First-principles data

DFT (r2SCAN) gives Ba3Ga2TiO8 (space group P-3m1, No. 164) a stiffness matrix element C11 of 207 GPa, a stiffness matrix element C12 of 72.0 GPa, a stiffness matrix element C13 of 52.7 GPa, a stiffness matrix element C33 of 255 GPa, a stiffness matrix element C44 of 37.4 GPa and a stiffness matrix element C14 of -2.7 GPa. r2SCAN shifted to the HSE06 gap gives Ca2LaCu2GaO7 (space group Ima2, No. 46) a long-wavelength refractive index of 2.16, a high-frequency dielectric constant of 4.65, a n(589 nm) of 2.30, a long-wavelength refractive-index anisotropy of 0.328, a Δn(589 nm) of 0.461 and an Abbe number Vd of 8.2. DFT (r2SCAN) gives Mg4Ag2In (space group R-3m) (remark: metallic, and in good metals electrons carry most of the heat) a ratio of bulk modulus to shear modulus of 2.77, a longitudinal elastic wave velocity (vl) of 3.94 km/s, a shear-wave speed cs of 1.94 km/s, an average acoustic velocity of 2.18 km/s, a Debye characteristic temperature of 236 K and a minimum lattice contribution to the thermal conductivity of 0.57 W/mK. r2SCAN+U gives CuNiP2O7 (space group P-1, No. 2) an average spin moment per Cu atom including induced moments of 1 μ_B and an average spin moment per Ni atom including induced moments of 2 μ_B. DFT (r2SCAN) gives Sc6CuZn5 (space group Cmmm) a bulk modulus B0 of 84 GPa. r2SCAN+rVV10 gives C12H11CdCl2N5O3 (space group P-1) a first-neighbor distance r(N–H) of 1.02 Å, a first-neighbor distance r(C–H) of 1.08 Å, a first-neighbor distance r(C–O) of 1.22 Å, a first-neighbor distance r(O–N) of 1.23 Å, a first-neighbor distance r(C–N) of 1.29 Å and a first-neighbor distance r(Cd–N) of 2.31 Å. DFT (r2SCAN) predicts that Sr2PtSnO6 (space group P21/c) has an energy above hull (E_hull) of 31 meV per atom, a cohesion energy of 5.03 eV/atom, a density of 7.57 g/cc and a SOC-corrected formation energy of -2.081 eV/atom. DFT (r2SCAN) gives TlSrF3 (space group R3c, No. 161) a first-neighbor distance r(Sr–F) of 2.40 Å and a first-neighbor distance r(Tl–F) of 2.72 Å.